We ran r2SCAN on intermetallic Pt4AuCuSn2 (Amm2) and found that its mean density of states in a window of roughly ±0.2 eV centred on EF is 0.337 states/eV per atom.

When SrZn2P (strontium zinc phosphide) (I-4m2) (at the lattice parameters of SrAu2P) is calculated with LDA, the mean density of states in a window of roughly ±0.2 eV centred on EF is 0.394 states/eV per atom and the average vF is 5.356 10⁵ m/s.

We ran LDA on Zr2HfN3 (zirconium hafnium nitride) (Immm) (at the lattice parameters of Zr2NbN3) and found that its mean density of states in a window of roughly ±0.2 eV centred on EF is 0.316 states/eV per atom.

We ran r2SCAN+SOC on MgTi2Ir (Fm-3m) and found that its mean density of states in a window of roughly ±0.2 eV centred on EF is 0.898 states/eV per atom and its average vF is 2.218 10⁵ m/s.

We ran r2SCAN on intermetallic PdPb2 (I4/mcm) and found that its mean density of states in a window of roughly ±0.2 eV centred on EF is 0.481 states/eV per atom.

We ran HSE06+D3(BJ) on ZrHf2S4Te2 (P3m1) and found that its mean density of states in a window of roughly ±0.2 eV centred on EF is 0.152 states/eV per atom, its VRH shear modulus G is 29.05 GPa, its E_Hill is 70.35 GPa, its elastic stiffness coefficient c11 is 118.7 GPa, its elastic stiffness coefficient c12 is 21.15 GPa and its elastic stiffness coefficient c13 is 13.06 GPa.

When intermetallic Rh2Pt (Immm) is calculated with vdW-DF-cx, the mean density of states in a window of roughly ±0.2 eV centred on EF is 1.640 states/eV per atom, the average vF is 3.930 10⁵ m/s, the Drude plasma energy ħω_p averaged over directions is 8.751 eV and the ρ × λ (directional average) is 3.439 10⁻¹⁶ Ω m².

We ran vdW-DF3-opt2 on intermetallic AuNi (Pm-3m) and found that its mean density of states in a window of roughly ±0.2 eV centred on EF is 1.322 states/eV per atom and its average vF is 2.633 10⁵ m/s.